First-principles data

At the r²SCAN+rVV10 level, an individual Cu ad-atom on Cu(100) whose topmost layer has one in four atoms replaced by Pt (remark: the added element's arrangement is assumed) shows a d$_{min}$(adatom–Cu) at the lowest-energy adsorption site of 2.38 Å, a z$_{ad}$ − z$_{top}$(clean) at the lowest-energy site of 1.60 Å, a net Bader charge at the lowest-energy adsorption site of 0.11 e and an adatom spin moment magnitude (Hirshfeld) at the preferred adsorption site of 0.00 Bohr magnetons.